Relaxed structures from a DFT study of the reaction Co(CO)3(NO)* → Co(CO)3* + NO* on Co/Si-terminated CoSi(100) precovered with 2.6 N(CH3)2 per nm²

They can include metastable forms and reference structures, such as a clean host or a free molecule. Learned potentials proposed many of the starting structures, and made any amorphous part.

A slab (C6Co48H18N3Si48), relaxed in rev-vdW-DF2 with the first 48 atoms held:
123
Lattice="12.4992 0 0 -3.1248 9.3744 0 0 0 25" pbc="T T F"
Co 0 2.219 6
Co 6.25 2.219 6
Co 3.125 5.344 6
Co 9.374 5.344 6
Co 0 8.469 6
Co 6.25 8.469 6
Si 0.983 0 6.055
Si 7.232 0 6.055
Si 4.107 3.125 6.055
Si 10.357 3.125 6.055
Si 0.983 6.25 6.055
Si 7.232 6.25 6.055
Si 4.687 0.58 6.874
Si 10.937 0.58 6.874
Co 2.468 1.562 6.929
Co 8.718 1.562 6.929
Si 1.562 3.704 6.874
Si 7.812 3.704 6.874
Co -0.657 4.687 6.929
Co 5.593 4.687 6.929
Si -1.562 6.829 6.874
Si 4.687 6.829 6.874
Co 2.468 7.812 6.929
Co 8.718 7.812 6.929
Co 4.687 2.468 8.21
Co 10.937 2.468 8.21
Co 1.562 5.593 8.21
Co 7.812 5.593 8.21
Co -1.562 8.718 8.21
Co 4.687 8.718 8.21
Si 0.58 1.562 8.264
Si 6.829 1.562 8.264
Si 3.704 4.687 8.264
Si 9.954 4.687 8.264
Si 0.58 7.812 8.264
Si 6.829 7.812 8.264
Co 5.344 0 9.139
Co 11.594 0 9.139
Si 3.125 0.983 9.084
Si 9.374 0.983 9.084
Co 2.219 3.125 9.139
Co 8.469 3.125 9.139
Si 0 4.107 9.084
Si 6.25 4.107 9.084
Co -0.906 6.25 9.139
Co 5.344 6.25 9.139
Si 3.125 7.232 9.084
Si 9.374 7.232 9.084
Co 0.006 2.217 10.428
Co 6.259 2.224 10.422
Co 3.14 5.341 10.416
Co 9.387 5.333 10.426
Co 0.011 8.466 10.412
Co 6.268 8.475 10.421
Si 7.239 0.006 10.477
Si 4.103 3.132 10.491
Si 10.36 3.109 10.508
Si 0.976 6.24 10.49
Si 7.244 6.241 10.487
Si -2.148 9.363 10.49
Si 4.681 0.568 11.29
Si 10.966 0.57 11.324
Co 2.477 1.522 11.306
Si 1.565 3.671 11.304
Si 7.825 3.696 11.336
Co 5.614 4.667 11.314
Si -1.544 6.801 11.3
Si 4.685 6.817 11.295
Co 2.477 7.783 11.3
Co 8.745 7.778 11.341
Co 8.743 1.548 11.355
Co -0.637 4.641 11.353
Co 4.723 2.498 12.598
Co 10.958 2.484 12.647
Co 1.604 5.577 12.572
Co 7.857 5.631 12.616
Co -1.53 8.713 12.586
Co 4.724 8.749 12.58
Si 6.826 1.574 12.714
Si 6.829 7.806 12.73
Si 9.945 4.644 12.78
Si 0.6 7.789 12.841
Si 0.579 1.522 12.856
Si 3.727 4.674 12.854
Co 2.212 3.052 13.397
Co -0.893 6.202 13.431
Co 5.331 6.216 13.408
Si 3.219 7.204 13.449
Co 2.211 9.33 13.384
Si 3.221 0.931 13.456
Si 6.331 4.101 13.501
Co 8.438 9.299 13.478
Si 9.459 0.875 13.575
Co 8.402 3.073 13.561
Si 0.102 4.045 13.611
Si 9.512 7.158 13.595
H 6.763 0.791 15.142
N 8.74 1.603 15.112
N -0.394 5.08 15.099
N 8.857 8.011 15.108
H 1.629 5.693 15.299
H 7.012 6.973 15.282
H -1.755 8.924 15.428
H 10.114 4.438 15.452
H 10.699 2.215 15.636
C 7.572 1.075 15.834
C 0.725 5.595 15.911
C 7.775 7.443 15.921
C -1.523 4.84 16
C -2.647 8.634 15.999
C 9.764 1.913 16.124
H 0.466 6.59 16.315
H 7.848 0.177 16.417
H 0.049 0.161 16.469
H 7.185 1.848 16.52
H -1.823 5.792 16.471
H 7.298 8.234 16.524
H 8.17 6.67 16.606
H 9.963 1.021 16.748
H 9.41 2.717 16.788
H -1.238 4.137 16.804
H 0.932 4.908 16.753
H -2.348 7.933 16.802
